Simulation summary

r²SCAN predicts that NiCr<sub>2</sub>S<sub>4</sub> (C2/m, no. 12) has a rms displacement at 298 K (Ni, a) of 0.087 Å, a rms displacement at 298 K (Ni, b) of 0.090 Å, a rms displacement at 298 K (Ni, c) of 0.089 Å, a rms displacement at 298 K (Cr, a) of 0.076 Å, a rms displacement at 298 K (Cr, b) of 0.073 Å and a rms displacement at 298 K (Cr, c) of 0.072 Å.

r2SCAN+U predicts that t-lithium iron dioxide (Pna2<sub>1</sub>, no. 33) has a rms displacement at 298 K (Li, a) of 0.106 Å, a rms displacement at 298 K (Li, b) of 0.103 Å, a rms displacement at 298 K (Li, c) of 0.111 Å, a rms displacement at 298 K (Fe, a) of 0.075 Å, a rms displacement at 298 K (Fe, b) of 0.078 Å and a rms displacement at 298 K (Fe, c) of 0.081 Å.

r²SCAN predicts that Sr<sub>3</sub>BiO<sub>3</sub>Cl<sub>3</sub> (Pnma, no. 62) has a rms displacement at 298 K (Sr, a) of 0.109 Å, a rms displacement at 298 K (Sr, b) of 0.110 Å, a rms displacement at 298 K (Sr, c) of 0.123 Å, a rms displacement at 298 K (Bi, a) of 0.101 Å, a rms displacement at 298 K (Bi, b) of 0.103 Å and a rms displacement at 298 K (Bi, c) of 0.100 Å.

r²SCAN gives CuGe<sub>2</sub>P<sub>3</sub> (Cc, no. 9) a rms displacement at 298 K (P, a) of 0.079 Å, a rms displacement at 298 K (P, b) of 0.080 Å and a rms displacement at 298 K (P, c) of 0.081 Å.

r²SCAN predicts that BeGeN2 (I-42d) has a rms displacement at 298 K (Be, c) of 0.068 Å, a rms displacement at 298 K (Be, perpendicular to c) of 0.066 Å, a rms displacement at 298 K (Ge, c) of 0.049 Å, a rms displacement at 298 K (Ge, perpendicular to c) of 0.050 Å, a rms displacement at 298 K (N, c) of 0.057 Å and a rms displacement at 298 K (N, perpendicular to c) of 0.057 Å.

r²SCAN predicts that AgCu<sub>2</sub>TaS<sub>4</sub> (P-42m, no. 111) has a rms displacement at 298 K (S, c) of 0.114 Å and a rms displacement at 298 K (S, perpendicular to c) of 0.107 Å.

r²SCAN gives SrCaCuO3 (C2/m) a rms displacement at 298 K (Cu, a) of 0.064 Å, a rms displacement at 298 K (Cu, b) of 0.059 Å, a rms displacement at 298 K (Cu, c) of 0.082 Å, a rms displacement at 298 K (O, a) of 0.075 Å, a rms displacement at 298 K (O, b) of 0.078 Å and a rms displacement at 298 K (O, c) of 0.096 Å.

r²SCAN gives monoclinic SrBiO<sub>3</sub> a rms displacement at 298 K (O, a) of 0.106 Å, a rms displacement at 298 K (O, b) of 0.107 Å and a rms displacement at 298 K (O, c) of 0.113 Å.

r²SCAN gives Al11O15N (P1) a rms displacement at 298 K (Al, a) of 0.057 Å, a rms displacement at 298 K (Al, b) of 0.055 Å, a rms displacement at 298 K (Al, c) of 0.056 Å, a rms displacement at 298 K (O, a) of 0.061 Å, a rms displacement at 298 K (O, b) of 0.061 Å and a rms displacement at 298 K (O, c) of 0.061 Å.

r²SCAN gives YAgW<sub>2</sub>O<sub>8</sub> (C2/m, no. 12) a rms displacement at 298 K (W, a) of 0.070 Å, a rms displacement at 298 K (W, b) of 0.069 Å, a rms displacement at 298 K (W, c) of 0.067 Å, a rms displacement at 298 K (O, a) of 0.089 Å, a rms displacement at 298 K (O, b) of 0.093 Å and a rms displacement at 298 K (O, c) of 0.091 Å.

r²SCAN predicts that GeIrS (P2<sub>1</sub>/c, no. 14) has a rms displacement at 298 K (S, a) of 0.062 Å, a rms displacement at 298 K (S, b) of 0.060 Å and a rms displacement at 298 K (S, c) of 0.062 Å.

r2SCAN+rVV10 gives K<sub>2</sub>B<sub>2</sub>Se<sub>7</sub> (C2/c, no. 15) a rms displacement at 298 K (Se, a) of 0.140 Å, a rms displacement at 298 K (Se, b) of 0.143 Å and a rms displacement at 298 K (Se, c) of 0.143 Å.

r²SCAN predicts that orthorhombic Nd<sub>2</sub>TiO<sub>5</sub> has a rms displacement at 298 K (O, a) of 0.084 Å, a rms displacement at 298 K (O, b) of 0.074 Å and a rms displacement at 298 K (O, c) of 0.089 Å.

r²SCAN gives double perovskite Sr<sub>2</sub>GdSbO<sub>6</sub> a rms displacement at 298 K (Sb, a) of 0.053 Å, a rms displacement at 298 K (Sb, b) of 0.053 Å, a rms displacement at 298 K (Sb, c) of 0.053 Å, a rms displacement at 298 K (O, a) of 0.089 Å, a rms displacement at 298 K (O, b) of 0.092 Å and a rms displacement at 298 K (O, c) of 0.091 Å.

r2SCAN+U predicts that Ca<sub>6</sub>MoO<sub>8</sub> (I4/mmm, no. 139) has a rms displacement at 298 K (Ca, c) of 0.075 Å, a rms displacement at 298 K (Ca, perpendicular to c) of 0.074 Å, a rms displacement at 298 K (Mo, c) of 0.056 Å, a rms displacement at 298 K (Mo, perpendicular to c) of 0.057 Å, a rms displacement at 298 K (O, c) of 0.076 Å and a rms displacement at 298 K (O, perpendicular to c) of 0.074 Å.

r²SCAN predicts that kyanite-type Al<sub>2</sub>GeO<sub>5</sub> has a rms displacement at 298 K (Al, a) of 0.057 Å, a rms displacement at 298 K (Al, b) of 0.060 Å, a rms displacement at 298 K (Al, c) of 0.057 Å, a rms displacement at 298 K (Ge, a) of 0.052 Å, a rms displacement at 298 K (Ge, b) of 0.054 Å and a rms displacement at 298 K (Ge, c) of 0.049 Å.

r²SCAN gives MgHfNi<sub>2</sub>Bi<sub>2</sub> (I-42d, no. 122) a rms displacement at 298 K (Mg, c) of 0.094 Å, a rms displacement at 298 K (Mg, perpendicular to c) of 0.100 Å, a rms displacement at 298 K (Hf, c) of 0.070 Å, a rms displacement at 298 K (Hf, perpendicular to c) of 0.067 Å, a rms displacement at 298 K (Ni, c) of 0.078 Å and a rms displacement at 298 K (Ni, perpendicular to c) of 0.077 Å.

r²SCAN predicts that Cu4TiS4 (I-42m) has a rms displacement at 298 K (Cu, c) of 0.114 Å, a rms displacement at 298 K (Cu, perpendicular to c) of 0.113 Å, a rms displacement at 298 K (Ti, c) of 0.074 Å, a rms displacement at 298 K (Ti, perpendicular to c) of 0.069 Å, a rms displacement at 298 K (S, c) of 0.092 Å and a rms displacement at 298 K (S, perpendicular to c) of 0.089 Å.

r²SCAN gives CuSc2B4O10 (P21/c) a rms displacement at 298 K (B, a) of 0.058 Å, a rms displacement at 298 K (B, b) of 0.062 Å, a rms displacement at 298 K (B, c) of 0.057 Å, a rms displacement at 298 K (O, a) of 0.062 Å, a rms displacement at 298 K (O, b) of 0.070 Å and a rms displacement at 298 K (O, c) of 0.063 Å.

r²SCAN predicts that Ba<sub>3</sub>Tm<sub>4</sub>O<sub>9</sub> (R32, no. 155) has a rms displacement at 298 K (Ba, c) of 0.195 Å, a rms displacement at 298 K (Ba, perpendicular to c) of 0.106 Å, a rms displacement at 298 K (Tm, c) of 0.065 Å, a rms displacement at 298 K (Tm, perpendicular to c) of 0.067 Å, a rms displacement at 298 K (O, c) of 0.100 Å and a rms displacement at 298 K (O, perpendicular to c) of 0.123 Å.

r²SCAN predicts that monoclinic yttrium oxide hydroxide has a rms displacement at 298 K (Y, a) of 0.069 Å, a rms displacement at 298 K (Y, b) of 0.064 Å, a rms displacement at 298 K (Y, c) of 0.065 Å, a rms displacement at 298 K (O, a) of 0.079 Å, a rms displacement at 298 K (O, b) of 0.093 Å and a rms displacement at 298 K (O, c) of 0.081 Å.

r²SCAN predicts that LaZnF<sub>5</sub> (C2/c, no. 15) has a rms displacement at 298 K (La, a) of 0.084 Å, a rms displacement at 298 K (La, b) of 0.093 Å, a rms displacement at 298 K (La, c) of 0.088 Å, a rms displacement at 298 K (Zn, a) of 0.089 Å, a rms displacement at 298 K (Zn, b) of 0.093 Å and a rms displacement at 298 K (Zn, c) of 0.100 Å.

r²SCAN gives InGaWO<sub>6</sub> (P-31c, no. 163) a rms displacement at 298 K (O, c) of 0.077 Å and a rms displacement at 298 K (O, perpendicular to c) of 0.073 Å.

r²SCAN predicts that Gd<sub>3</sub>CdAlS<sub>7</sub> (P6<sub>3</sub>, no. 173) has a rms displacement at 298 K (S, c) of 0.091 Å and a rms displacement at 298 K (S, perpendicular to c) of 0.093 Å.